Simulation summary

Compound  Space group  System  Method  Remark  Maximum potential energy along the trajectory relative to the perfect crystal [eV]
C (carbon)  No. 227  recoil event initiated on the carbon sublattice, primary knock-on atom with 4 bonds to C, given 56.3 eV of kinetic energy along [-1 -0.48 0.9], 16° from head-on with a bonded neighbor, aimed 0.4 Å wide of the C atom 1.5 Å ahead, one 184-atom simulation at 0 K  PBEsol on r2SCAN geometries  not checked against measurements  43.64